Computed values

compound & symmetry & case & functional & remark & result \\
\hline
2H-niobium disulphide & P6$_3$/mmc & substitutional Zn impurity at the Nb site, sublattice concentration 1/8 & HSE06+D3(BJ) & doubtful: the cells may differ in a second way, such as a distortion that only some of them made, so their differences needn't come from the stated change & density of electronic states g(E) within roughly 0.4 eV on either side of the Fermi level 0.415 states/eV per atom \\
Tl2ReCl2Br4 & C2/m & - & SCAN+rVV10 & not the ground state & maximum local spin moment 2.391 Bohr magnetons \\
IrPTe & P213 & (001) surface, 15.1 Å film & HISS & doubtful: it includes the strain energy of another functional's geometry & surface energy γ 1.39 J m-2 \\
GaRhLa & P$\bar{6}$2m & - & HSE06 & doubtful: it includes the strain energy of another functional's geometry & E$_f$ -0.94 eV/atom \\
Cd3Hg2STe4 & R3m & - & PET-OMat-S (machine-learned potential) & - & B$_0$ 36 GPa \\
CoIrTa$_4$ & P4/mcc & neutral Ta vacancy defect, 24-atom simulation cell & r²SCAN & - & density of electronic states g(E) within roughly 0.4 eV on either side of the Fermi level 0.854 states/eV per atom \\
MnCo2Ga8 & Cmmm & - & HSE06 & - & density of electronic states g(E) within roughly 0.4 eV on either side of the Fermi level 0.316 states/eV per atom; spin polarization near E$_F$ 6.30 %; maximum local spin moment 3.245 Bohr magnetons \\
Rh7Ge & Pmm2 & - & TM & - & density of electronic states g(E) within roughly 0.4 eV on either side of the Fermi level 1.300 states/eV per atom \\
HfTiNi2Cu2Ga2 & P-4m2 & neutral Cu vacancy, 32-atom cell, from the pure elements & HSE06 & doubtful: it includes the strain energy of another functional's geometry & formation energy E$_f$ 0.17 eV \\
CuPtZr$_4$ & I422 & - & EAM (force field) & - & lowest optical phonon frequency at Γ (imaginary shown as negative) 76.61 cm-1 \\
GaInSb$_2$ (010) & Pmc2$_1$ & 7.7 Å thick film & MS2 & doubtful: it includes the strain energy of another functional's geometry & surface energy γ 0.44 J m-2 \\
CoAsO$_4$ (110) & Imma & 4.0 Å thick film & r²SCAN & - & valence band maximum below the vacuum level 6.94 eV \\
MnCa$_2$N$_3$ & P$\bar{1}$ & - & HSE06 & doubtful: it includes the strain energy of another functional's geometry & E$_f$ -0.55 eV/atom \\
SnAu$_2$Sb (11$\bar{2}$0) & R$\bar{3}$m & 14.2 Å thick film & r²SCAN+SOC & - & density of electronic states g(E) within roughly 0.2 eV on either side of the Fermi level 0.487 states/eV per atom \\
TiTa2 & I4/mmm & (110) surface, 13.9 Å film & LDA (VWN) & - & density of electronic states g(E) within roughly 0.2 eV on either side of the Fermi level 1.593 states/eV per atom \\
LaNb2Fe9 & C2/m & Ta substituting for Nb, 1 in 6 & PBEsol & - & density of electronic states g(E) within roughly 0.4 eV on either side of the Fermi level 1.161 states/eV per atom; spin polarization near E$_F$ -17.13 %; M$_{tot}$ per cell 39.8 Bohr magnetons; maximum local spin moment 2.148 Bohr magnetons \\